| Compound | System | Functional | Remark | ΔE_B(Zn 1s, initial state) with respect to the pristine-film Zn average [eV] | Change in the atom's initial-state Zn 1s binding energy on introducing the defect [eV] |
|---|---|---|---|---|---|
| amorphous indium gallium zinc oxide with an atomic ratio of In:Ga:Zn = 1:1:4 | Zn atom (bonded to 4 O; 1.94 Å from the defect) at an O vacancy (charge +2; the missing O was bonded to 1 In and 2 Zn; nearest metals Zn at 1.9 Å, Zn at 2.2 Å, Zn at 2.6 Å, In at 3.0 Å and In at 3.4 Å) | r²SCAN | not checked against measurements; a learned potential made the glass; without the cell's charged background, about 0.2 eV higher per unit of positive charge; with the core hole its sign may differ | 0.54 | 0.66 |
| a-InGaZnO4 obtained at a quenching rate of 3 K ps⁻¹ | Zn atom (bonded to 4 O; to 5 O without the defect; 3.64 Å from the defect) at interstitial H (charge -1; as H on metal; nearest metals Ga at 1.8 Å, In at 1.9 Å, Ga at 2.6 Å, In at 2.8 Å and Zn at 3.5 Å) | r²SCAN | not checked against measurements; a learned potential made the glass; usually not the lowest form at this charge; includes a lasting rearrangement of the glass; without the cell's charged background, about 0.2 eV higher per unit of positive charge; with the core hole its sign may differ | -0.03 | -0.20 |
| amorphous In-Zn oxide (In:Zn = 1:1) | Zn atom (bonded to 4 O; 3.81 Å from the defect) at an O vacancy (charge +2; the missing O was bonded to 1 In and 3 Zn; nearest metals In at 1.9 Å, Zn at 2.2 Å, Zn at 2.6 Å, Zn at 3.0 Å and Zn at 3.3 Å) | r²SCAN | not checked against measurements; a learned potential made the glass; includes a lasting rearrangement of the glass; without the cell's charged background, about 0.2 eV higher per unit of positive charge; with the core hole its sign may differ | 0.21 | 0.30 |
| amorphous In-Zn mixed oxide with a molar In-to-Zn ratio of 1:5 | Zn atom (bonded to 4 O; 3.85 Å from the defect) (the higher in shift of 2 such) at two interstitial H from a split H2 (charge 0; as one H on metal and a hydroxyl; the metals nearest to either H are Zn at 1.6 Å, Zn at 2.4 Å, Zn at 2.5 Å, In at 2.6 Å and In at 2.7 Å) | r²SCAN | not checked against measurements; a learned potential made the glass; includes a lasting rearrangement of the glass; with the core hole its sign may differ | 0.42 | 0.19 |
| amorphous In-Ga-Zn oxide (In:Ga:Zn = 1:3:2) | Zn atom (bonded to 4 O; 3.84 Å from the defect) at an O vacancy holding one H (charge +1; as H on metal; the missing O was bonded to 2 Ga and 2 Zn; nearest metals Zn at 1.7 Å, Ga at 1.9 Å, Ga at 2.3 Å, Zn at 2.4 Å and Ga at 3.4 Å) | r²SCAN | not checked against measurements; a learned potential made the glass; without the cell's charged background, about 0.2 eV higher per unit of positive charge; with the core hole its sign may differ | 0.15 | -0.10 |
| amorphous In-Zn oxide (In:Zn = 1:3) | Zn atom (neighbours O at 1.91, 1.98 and 2.06 Å; H at 1.65 Å; nearest metal Zn at 2.69 Å; 1.65 Å from the defect) at an O vacancy holding one H (charge +1; as H on metal; the missing O was bonded to 1 In and 3 Zn; nearest metals Zn at 2.0 Å, Zn at 2.1 Å, In at 2.4 Å, Zn at 2.8 Å and Zn at 3.4 Å) | r²SCAN | not checked against measurements; a learned potential made the glass; without the cell's charged background, about 0.2 eV higher per unit of positive charge; with the core hole its sign may differ | 0.95 | 0.56 |
| amorphous Ga-Zn mixed oxide with a molar Ga-to-Zn ratio of 1:5 | Zn atom (bonded to 4 O; 2.76 Å from the defect) at an O vacancy (charge +2; the missing O was bonded to 4 Zn; nearest metals Zn at 2.1 Å, Zn at 2.6 Å, Zn at 2.7 Å, Zn at 2.8 Å and Zn at 3.4 Å) | r²SCAN | not checked against measurements; a learned potential made the glass; without the cell's charged background, about 0.2 eV higher per unit of positive charge; with the core hole its sign may differ | 0.39 | 0.69 |
| amorphous indium gallium zinc oxide with an atomic ratio of In:Ga:Zn = 2:3:1 | Zn atom (with a share of the trapped electrons; neighbours O at 1.92, 1.93 and 1.98 Å; nearest metal Ga at 2.32 Å; 4.32 Å from the defect) at interstitial H (charge -1; as a hydroxyl; nearest metals In at 2.6 Å, Ga at 2.8 Å, In at 2.9 Å, Ga at 3.0 Å and In at 3.1 Å) | r²SCAN | not checked against measurements; a learned potential made the glass; metals trap two of the electrons, and in HSE06 such forms are almost never as stable as charge +1; includes a lasting rearrangement of the glass; without the cell's charged background, about 0.2 eV higher per unit of positive charge; with the core hole its sign may differ | -0.05 | -0.24 |
| amorphous Ga-Zn mixed oxide with a molar Ga-to-Zn ratio of 1:2 | Zn atom (neighbours O at 1.85, 1.90, 2.03 and 2.31 Å; nearest metal Zn at 2.82 Å; 2.3 Å from the defect) at an O vacancy (charge +2; the missing O was bonded to 1 Ga and 2 Zn; nearest metals Zn at 2.3 Å, Zn at 2.6 Å, Ga at 2.9 Å, Zn at 3.1 Å and Zn at 3.1 Å) | r²SCAN | not checked against measurements; a learned potential made the glass; without the cell's charged background, about 0.2 eV higher per unit of positive charge; with the core hole its sign may differ | 0.54 | 0.81 |
| amorphous Ga-Zn mixed oxide with a molar Ga-to-Zn ratio of 1:1 | Zn atom (neighbours O at 1.95, 1.99 and 2.04 Å; H at 1.64 Å; nearest metal Zn at 2.84 Å; 1.64 Å from the defect) at interstitial H (charge -1; as H on metal; nearest metals Zn at 1.6 Å, Ga at 1.8 Å, Zn at 2.4 Å, Ga at 3.0 Å and Zn at 3.1 Å) | r²SCAN | not checked against measurements; a learned potential made the glass; usually not the lowest form at this charge; without the cell's charged background, about 0.2 eV higher per unit of positive charge; with the core hole its sign may differ | -0.01 | -0.17 |
| amorphous indium gallium zinc oxide with an atomic ratio of In:Ga:Zn = 1:3:6 | Zn atom (bonded to 3 O and 1 H; to 5 O without the defect; 1.67 Å from the defect) at an O vacancy holding one H (charge -1; as H on metal; the missing O was bonded to 1 Ga and 3 Zn; nearest metals Zn at 1.7 Å, Ga at 1.8 Å, Zn at 2.1 Å, Zn at 2.1 Å and Ga at 3.4 Å) | r²SCAN | not checked against measurements; a learned potential made the glass; it may ionize in a larger cell; metals trap two of the electrons, and in HSE06 such forms are almost never as stable as charge +1; without the cell's charged background, about 0.2 eV higher per unit of positive charge; with the core hole its sign may differ | 0.15 | 0.55 |
| amorphous indium gallium zinc oxide with an atomic ratio of In:Ga:Zn = 2:1:3 | Zn atom (neighbours O at 1.99, 2.01 and 2.06 Å; H at 1.56 Å; nearest metal Zn at 3.03 Å; 1.56 Å from the defect) at an O vacancy holding two H (charge 0; as two H on metals; the missing O was bonded to 3 In and 1 Zn; nearest metals In at 2.0 Å, In at 2.1 Å, Zn at 2.5 Å, In at 2.6 Å and Zn at 3.2 Å) | r²SCAN | not checked against measurements; a learned potential made the glass; with the core hole its sign may differ | 0.23 | -0.76 |
| amorphous indium gallium zinc oxide with an atomic ratio of In:Ga:Zn = 1:1:2 | Zn atom (bonded to 4 O; 2.43 Å from the defect) at interstitial H (charge -1; as a hydroxyl; nearest metals Ga at 2.3 Å, Zn at 2.4 Å, In at 3.0 Å, Ga at 3.1 Å and In at 3.1 Å) | r²SCAN | not checked against measurements; a learned potential made the glass; it may ionize in a larger cell; metals trap two of the electrons, and in HSE06 such forms are almost never as stable as charge +1; without the cell's charged background, about 0.2 eV higher per unit of positive charge; with the core hole its sign may differ | -0.04 | -0.27 |
| amorphous In-Zn oxide (In:Zn = 1:2) | Zn atom (bonded to 3 O; 3.89 Å from the defect) at an O vacancy (charge 0; the missing O was bonded to 2 In and 1 Zn; nearest metals Zn at 1.6 Å, In at 1.7 Å, In at 1.8 Å, In at 3.3 Å and Zn at 3.6 Å) | r²SCAN | not checked against measurements; a learned potential made the glass; with the core hole its sign may differ | 0.65 | -0.04 |
| amorphous Ga-Zn mixed oxide with a molar Ga-to-Zn ratio of 2:1 | Zn atom (bonded to 4 O; 3.03 Å from the defect) at an O vacancy (charge +2; the missing O was bonded to 3 Ga and 1 Zn; nearest metals Ga at 2.4 Å, Ga at 2.4 Å, Ga at 2.5 Å, Zn at 2.7 Å and Zn at 3.0 Å) | r²SCAN | not checked against measurements; a learned potential made the glass; includes a lasting rearrangement of the glass; without the cell's charged background, about 0.2 eV higher per unit of positive charge; with the core hole its sign may differ | 0.00 | 0.11 |